First-principles data

Ni3Ag4 [I4/mmm] by vdW-DF-C09 → net spin moment 0.14 μB/atom
C14 Laves phase TiFe2 [P63/mmc], +3% [11-20] uniaxial strain, lateral dimensions fixed by DFT (PBEsol) → net spin moment 0.43 μB/atom
VNbC2 [P-6m2], under 15 GPa by WC → net spin moment 0.12 μB/atom
ZrVS4 [P-6m2], +1% equibiaxial strain in (0001) by DFT (PBE) → net spin moment 0.13 μB/atom
HgCoMn4O8 [F-43m] by DFT (r2SCAN) → net spin moment 0.93 μB/atom
MnNiP [P-62m], +2.4% biaxial strain in the (10-10) plane, other dimensions held by DFT-LDA → net spin moment 0.82 μB/atom
PtPd4CoSi3 [Pm] by WC → net spin moment 0.09 μB/atom
ReFeAs [P-62m], under 10 GPa by DFT (r2SCAN) → net spin moment 0.30 μB/atom
CrRu4NbN6 [P-3m1] by optB86b-vdW → net spin moment 0.10 μB/atom
Sc2Ni2Sn [P4/mbm] by DFT (PBE) → net spin moment 0.00 μB/atom
CuFe2Co2Ni7 [P-4m2], applied [110]–[001] shear of +1.12% by DFT (PBEsol) → net spin moment 1.03 μB/atom
Co6MnO8 [R-3m] by DFT (PBE) (remark: doubtful) → net spin moment 0.19 μB/atom